First-principles data

We ran HSE06+D3 on CuSbS3 (space group P21/c) and found that its formation energy is -0.16 eV/atom.